Q: What does HSE03 give for a Bi(Sn) center in ScFe2SnO6 (space group R3, rhombohedral) (1 out of 4) (remark: doubtful: the cells may be in different spin or electronic states, so their differences needn't come from the stated change)?
A: The total magnetization of the cell is 3 μ_B.

Task: estimate the BEEF-vdW result for a Se(Cu) center in delafossite ScCuO2 (space group R-3m, rhombohedral) (1 out of 7).
Answer: total magnetization of the cell 0.999 μ_B and maximum local spin moment 0.274 μ_B

Q: What does r2SCAN+rVV10 give for a Co(Zn) center in ZnGeO3 ilmenite (with 12.5% cobalt)?
A: The total magnetization of the cell is 3 μ_B and the maximum local spin moment is 2.619 μ_B.

Q: What does HSE give for a vanadium atom occupying a Fe lattice site (site 1 of 2) in Fe3O4 (space group Cmcm, orthorhombic) (1 out of 18) (remark: not the ground state)?
A: The total magnetization of the cell is 81 μ_B and the maximum local spin moment is 4.128 μ_B.

Q: What does optB86b-vdW give for a Si(Mo) center in MoO3-II (1 out of 8)?
A: The total magnetization of the cell is 2 μ_B and the maximum local spin moment is 0.960 μ_B.

Q: What does GGA-PBEsol give for a Vac(O)⁰ center in CsK2CoO2 (space group I4/mmm, tetragonal) (supercell of 30 atoms)?
A: The total magnetization of the cell is 10 μ_B and the maximum local spin moment is 1.649 μ_B.

Q: What does r2SCAN+D4 give for Ga substituting for Mg (site 3 of 3) in Mg3Cd2Zn3S8 (space group Pm) (1 in 6) (remark: doubtful: the moment doesn't fit the electron count, so bands are partly filled on this k-mesh)?
A: The total magnetization of the cell is 0.704 μ_B and the maximum local spin moment is 0.181 μ_B.

Task: estimate the r2SCAN+rVV10 result for a Sc(Ti) center in MgLu2TiO6 (space group P2_1/c, monoclinic) (1 out of 4).
Answer: total magnetization of the cell 1 μ_B and maximum local spin moment 0.103 μ_B

Q: What does r²SCAN give for an In(Cd) center in BaCdOSe (space group P6_3mc, hexagonal) (1 out of 8) (remark: doubtful: the moment doesn't fit the electron count, so bands are partly filled on this k-mesh)?
A: The total magnetization of the cell is 0.556 μ_B and the maximum local spin moment is 0.053 μ_B.

Task: estimate the mBJ result for a Sn(P) center (site 2 of 2) in Al7P4As3 (space group C2, monoclinic) (1 out of 8).
Answer: total magnetization of the cell 1 μ_B and maximum local spin moment 0.264 μ_B

Task: estimate the GAM result for a Fe(Ca)⁰ center in Ca2FeSbO6 (space group P2_1/c, monoclinic) (supercell of 40 atoms) (remark: not the ground state).
Answer: total magnetization of the cell 24 μ_B and maximum local spin moment 4.014 μ_B

Q: What does MS0 give for a Ni(Cu) center in CuHg2GaTe4 (space group I-42m, tetragonal) (1 out of 4)?
A: The total magnetization of the cell is 1.076 μ_B and the maximum local spin moment is 0.858 μ_B.

Q: What does GGA-PBEsol give for an As(Se) center (site 2 of 2) in Zn4SSe3 (space group P-4m2, tetragonal) (1 out of 12) (remark: doubtful)?
A: The total magnetization of the cell is 0.325 μ_B and the maximum local spin moment is 0.077 μ_B.

Task: estimate the r²SCAN result for V substituting for Sr in rock-salt SrO (space group Fm-3m) (1 in 16).
Answer: total magnetization of the cell 3 μ_B and maximum local spin moment 2.486 μ_B

Task: estimate the LDA result for Cl substituting for S (site 7 of 7) in Sn2Pt2S7Se (space group Pm) (1 in 14) (remark: doubtful: the moment doesn't fit the electron count, so bands are partly filled on this k-mesh).
Answer: total magnetization of the cell 0.779 μ_B and maximum local spin moment 0.287 μ_B

Q: What does r²SCAN give for a Vac(Zn)⁰ center in Mg3ZnO4 (space group Imm2, orthorhombic) (supercell of 32 atoms)?
A: The total magnetization of the cell is 2 μ_B and the maximum local spin moment is 0.313 μ_B.

Task: estimate the r²SCAN result for an Ag(Cd) center (site 1 of 3) in Mg2Cd3ZnS6 (space group P3m1, trigonal) (1 out of 12) (remark: doubtful: the moment doesn't fit the electron count, so bands are partly filled on this k-mesh).
Answer: total magnetization of the cell 0.780 μ_B and maximum local spin moment 0.168 μ_B

Q: What does r2SCAN0 give for a Te(Cl) center (next to 1 Ag) in double perovskite Cs2AgAuCl6 (space group I4/mmm, tetragonal) (1 out of 24)?
A: The total magnetization of the cell is 1 μ_B and the maximum local spin moment is 0.641 μ_B.

Q: What does r2SCAN+rVV10 give for a F(O) center (site 1 of 2) in CaZn2TeO6 (space group R3, rhombohedral) (1 out of 24)?
A: The total magnetization of the cell is 1 μ_B and the maximum local spin moment is 0.184 μ_B.

Task: estimate the AM05 result for Si substituting for O (6-fold site) in KNbO3 (space group Amm2) (1 in 18).
Answer: total magnetization of the cell 1.999 μ_B

Q: What does LAK give for N substituting for O (site 3 of 3) in beta-Li3PO4 (space group Pmn21) (1 in 16)?
A: The total magnetization of the cell is 1 μ_B and the maximum local spin moment is 0.575 μ_B.

Task: estimate the LDA result for a Co(Al) center in Mg3GaAlN4 (space group Cc, monoclinic) (1 out of 4).
Answer: total magnetization of the cell 4 μ_B and maximum local spin moment 2.437 μ_B

Q: What does B3PW91 give for a Ta(Np) center in fluorite NpO2 (1 out of 8)?
A: The total magnetization of the cell is 22 μ_B and the maximum local spin moment is 3.273 μ_B.

Task: estimate the r²SCAN result for a Vac(Zn)⁰ center (site 6 of 6) in MgZn6S6Se (space group R3m, rhombohedral) (supercell of 42 atoms) (remark: doubtful: the moment doesn't fit the electron count, so bands are partly filled on this k-mesh).
Answer: total magnetization of the cell 1.75 μ_B and maximum local spin moment 0.304 μ_B

Q: What does LDA give for a Zn(In) center (site 1 of 2) in In2Al5As7 (space group R3m, rhombohedral) (1 out of 6) (remark: doubtful)?
A: The total magnetization of the cell is 0.000 μ_B and the maximum local spin moment is 0.000 μ_B.

Task: estimate the MS0 result for a P(N) center in CeN (space group Fm-3m, cubic) (with 25% phosphorus) (remark: doubtful).
Answer: total magnetization of the cell 2.983 μ_B

Q: What does rVV10 give for a Cl(S) center (site 2 of 2) in In5GaSe4S2 (space group P3m1, trigonal) (1 out of 6) (remark: doubtful)?
A: The total magnetization of the cell is 0.206 μ_B and the maximum local spin moment is 0.015 μ_B.

Q: What does r²SCAN give for a Vac(Li)⁰ center (site 2 of 3) in Li7NbO6 (space group R3, rhombohedral) (supercell of 28 atoms)?
A: The total magnetization of the cell is 1 μ_B and the maximum local spin moment is 0.473 μ_B.

Q: What does GGA-PBEsol give for Ga substituting for Hg in Ag2HgGeS2Se2 (space group C2) (1 in 4) (remark: doubtful)?
A: The total magnetization of the cell is 0.214 μ_B and the maximum local spin moment is 0.019 μ_B.

Task: estimate the GGA-PBEsol result for a Ga(Mg) center (site 1 of 2) in Mg2SiO4 (space group P-3m1, trigonal) (1 out of 12).
Answer: total magnetization of the cell 1 μ_B and maximum local spin moment 0.365 μ_B

Q: What does HSE12s give for a Vac(Co)⁰ center in CuCo2O4 (space group Fd-3m, cubic) (supercell of 28 atoms)?
A: The total magnetization of the cell is 7 μ_B and the maximum local spin moment is 0.868 μ_B.

Q: What does LDA give for a Vac(Mn)⁰ center (site 1 of 2) in MgMn2P2O8F2 (space group P-1, triclinic) (supercell of 30 atoms)?
A: The total magnetization of the cell is 3 μ_B and the maximum local spin moment is 2.868 μ_B.